compound  system  functional  remark  result
oxidative attack of aqueous H2O2, accompanied by the F⁻ ion, on the Ge–Si bond of the SiGe model cluster Ge(SiH3)3-SiH3  +3 explicit H2O, [preassociated etchant] = 1 M, stepwise oxidation  PBE0-D3(BJ)/SMD//B3LYP-D4  this method missed its lab check; the change with temperature is unreliable; ωB97M-V's barriers for Ge and SiGe are far above those from measured etch rates  log10 of the pseudo-first-order Eyring rate constant per bond in s⁻¹ at 80 °C and 1 mol/L preassociated etchant -0.8
(101)-oriented alpha-cristobalite SiO2 with 4.9 Q3 Si-OH surface sites per nm²  band of the bend of OH bonded to Mo and Si (one mode per cell) at the reacting site after the step O-MoOCl3* + H → O-MoOCl2* + HCl (earlier: MoOCl4 binds at O-H and loses Cl as HCl), cell area 1.6 nm²  rev-vdW-DF2  not checked against measurements; the product may have lower forms  infrared band strength per cell for out-of-plane polarisation 88 km/mol